Zr₆GaN [R3̄]
functional: GGA-PBEsol
calculated energy gap: 0.0 eV

ordered Cs₀.₂₅Li₀.₇₅TaO₃ [Im3̄]
functional: SevenNet-l3i5 (machine-learned potential)
lowest zone-center optical phonon frequency (negative if imaginary): -52.56 1/cm

ordered PbSn₀.₅Si₀.₅Sb₂ [I4̄], at 4.5 GPa
functional: r²SCAN
lattice parameter along the a axis: 8.168 Å
c-axis lattice parameter: 6.324 Å
mass density: 8.251 g/cm3
average nearest-neighbour interatomic distance: 2.874 Å
shortest Sb–neighbor distance in the first coordination shell: 2.749 Å
distance from antimony to the furthest atom in its first coordination sphere: 3.193 Å

Cu₂CdHfSe₄ [Ama2]
functional: LDA
remark: doubtful: it includes the strain energy of another functional's geometry
relative energy vs. I4̄2m ordering: 76.48 meV per atom

K₂TeBrCl₅ [I4mm]
functional: evGW0@r2SCAN
calculated lowest direct band-gap energy E_dir: 4.509 eV

Rh₂CuAl₄ [I4/mmm]
functional: r²SCAN
remark: doubtful: the cell is unstable against strain in DFT
elastic constant C11: 134.6 GPa
elastic constant C12: 183.4 GPa
elastic constant C13: 88.68 GPa
elastic constant C33: 252.4 GPa
elastic constant C44: 88.65 GPa

Ba₂MnS₃ [Pnma]
functional: HSE
remark: not the ground state
magnetic moment: 0.8 μB/atom

CaLaPTe [R3m]
functional: GGA-PBEsol
volume: 29 Å3/atom